Calculated properties

ωB97X-D3(BJ) run on gaseous Nb(OMe)3⁻, doublet, anion of: trimethoxoniobium finished: Hirshfeld charge on Nb = 0.16 e, minimum Hirshfeld charge of any OMe ligand = -0.42 e, highest Hirshfeld charge on a methoxy ligand = -0.37 e, unpaired spin population on niobium from Hirshfeld analysis = 0.93, minimum Hirshfeld spin on an individual OCH₃ fragment = 0.00, highest single-ligand methoxide spin population (Hirshfeld analysis) = 0.07
r2SCAN + harmonic transition-state theory run on an O vacancy near the interface of amorphous Al2O3 on amorphous In3GaZn2O8, 1.4 Å into the amorphous Al2O3 from interface 2, total charge 0, reaction: the O vacancy + H2 → 2 H on its cations (remark: one path at one site in one model; only H's modes are counted; no tunnelling; not checked against measurements) finished: deuterium kinetic isotope effect (k_H/k_D) for the backward reaction at 125 °C = 2.2, deuterium kinetic isotope effect (k_H/k_D) for the backward reaction at 400 °C = 1.7
RPBE//rev-vdW-DF2 run on Mo(321): N2H4* → 2 NH2* finished: activation barrier relative to the adsorbed reactant = 0.12 eV, E_TS − E(gas-phase reactant) = -1.02 eV
r2SCAN run on Rh (space group Fm-3m), freestanding 1.21 nm (110) film, 9 atomic layers, with 9.8 O atoms/nm² adsorbed in an ordered layer on the top face, in a competing spin state with moments of up to 0.78 μB that sum to 1.12 μB (remark: magnetic here, unlike the bulk, perhaps spuriously; functionals differ widely on its moments) finished: ΔE per 10-atom cell with respect to the magnetic configuration with moments of up to 0.77 μB totalling 1.32 μB = 0.00 eV
TASK on r2SCAN geometries run on bulk InAs (F-43m) in which 3.12% of the indium sites are occupied by cadmium (impurity density 5.6×10²⁰ cm⁻³), periodically arranged neutral impurities, cell dimensions from r2SCAN+rVV10 for the undoped crystal, no spin-orbit interaction (remark: not checked against measurements) finished: distance of E_F below the VB edge (undoped host, equal number of holes, jellium countercharge) = 0.187 eV
rev-vdW-DF2 run on Ta–ligand bond scission in Ta(CH3CH(CH2)CH3)Cl4* giving TaCl4* + CH3CH(CH2)CH3* over Al-terminated Al3Ta(110) (remark: this method missed its lab check) finished: activation barrier relative to the adsorbed reactant = 0.47 eV
r2SCAN-D4//PBE0-D3(BJ) run on the gas-phase reaction Al(N(CH3)2)2(acac) → Al(N(CH3)2)(acac) + N(CH3)2, acac: acetylacetonate (remark: not checked against measurements) finished: molar enthalpy of reaction at 298 K = 338.4 kJ mol⁻¹
ωB97X-D3(BJ) run on gaseous V(O)H3⁺, doublet, rearranged, cation of: trihydridooxovanadium (remark: lacks the spin-orbit correction) finished: minimum Hirshfeld atomic spin population ρ_s(H) = 0.00, most positive spin population of an individual hydrogen atom from Hirshfeld analysis = 0.01
r2SCAN run on antipolar orthorhombic (Pbca) ZrO2 with Ge on 12.5% of the cation sites, with the dopants clustered on neighbouring sites, fully relaxed Zr28Ge4O64 supercell (remark: not checked against measurements) finished: relative energy with respect to the ferroelectric Pca2_1 phase = 67.6 meV per formula unit
CCSD(T)//PBE0-D3(BJ) run on the gas-phase reaction SiHEt3 → SiEt3 + H finished: ΔH_diss(298 K) of the bond = 393.2 kJ mol⁻¹
LDA run on La-substituted wurtzite GaN (16.7% cation-site substitution), (0001)-oriented film at -2% biaxial strain, single Ga40La8N48 special quasirandom structure (remark: not checked against measurements) finished: c-axis longitudinal speed of sound under open-circuit conditions = 6.93 km s⁻¹
r2SCAN+rVV10 run on layered hexagonal AlN doped with 25 cat% Sc, held flat, zero external stress, random alloy modelled by one Al36Sc12N48 SQS finished: cell length a = 3.393 Å, c lattice parameter = 4.248 Å